Calculated properties

We ran r2SCAN meta-GGA on Sr3Rh3P [C2/m] and found that its absorption of a small sphere in water (400 to 700 nm) is 17 μm²/μm³ and its absorption of a small sphere in water (700 to 1350 nm) is 6.4 μm²/μm³.
When Ir2Cu3Zn4 [C2/m, monoclinic] is calculated with r2SCAN meta-GGA, the absorption of a small sphere in water (400 to 700 nm) is 20 μm²/μm³ and the absorption of a small sphere in water (700 to 1350 nm) is 4.6 μm²/μm³.
When Sr3Zn3Bi [P63/m, hexagonal] is calculated with r2SCAN meta-GGA, the absorption of a small sphere in water (400 to 700 nm) is 22 μm²/μm³ and the absorption of a small sphere in water (700 to 1350 nm) is 5.7 μm²/μm³.
We ran r2SCAN meta-GGA on Pd12In3Ga [P4/mmm, tetragonal] and found that its absorption of a small sphere in water (400 to 700 nm) is 16 μm²/μm³ and its absorption of a small sphere in water (700 to 1350 nm) is 4.6 μm²/μm³.
We ran r2SCAN meta-GGA on AgInGa4 [C2/m] and found that its absorption of a small sphere in water (400 to 700 nm) is 5.3 μm²/μm³ and its absorption of a small sphere in water (700 to 1350 nm) is 1.5 μm²/μm³.
When Ba4CuAg3 [Pmm2] is calculated with r2SCAN meta-GGA, the absorption of a small sphere in water (400 to 700 nm) is 37 μm²/μm³ and the absorption of a small sphere in water (700 to 1350 nm) is 7.8 μm²/μm³.
We ran r2SCAN meta-GGA on Y3Au8Al3 [C2/m] and found that its absorption of a small sphere in water (400 to 700 nm) is 23 μm²/μm³ and its absorption of a small sphere in water (700 to 1350 nm) is 4.1 μm²/μm³.
We ran r2SCAN meta-GGA on ZrPt5Zn4 [P4/mmm, tetragonal] and found that its absorption of a small sphere in water (400 to 700 nm) is 20 μm²/μm³ and its absorption of a small sphere in water (700 to 1350 nm) is 4.9 μm²/μm³.
When L12 ZrAl3 is calculated with r2SCAN meta-GGA, the absorption of a small sphere in water (400 to 700 nm) is 16 μm²/μm³ and the absorption of a small sphere in water (700 to 1350 nm) is 6.4 μm²/μm³.
We ran r2SCAN+rVV10 on Y5ZnTe4 [I4/m, tetragonal] and found that its absorption of a small sphere in water (400 to 700 nm) is 19 μm²/μm³ and its absorption of a small sphere in water (700 to 1350 nm) is 10 μm²/μm³.
We ran r2SCAN meta-GGA on Mg4NiAu3 [P4/mmm] and found that its absorption of a small sphere in water (400 to 700 nm) is 11 μm²/μm³ and its absorption of a small sphere in water (700 to 1350 nm) is 2.7 μm²/μm³.
We ran r2SCAN meta-GGA on CaCu3S3 [R-3, rhombohedral] and found that its absorption of a small sphere in water (400 to 700 nm) is 2.7 μm²/μm³ and its absorption of a small sphere in water (700 to 1350 nm) is 17 μm²/μm³.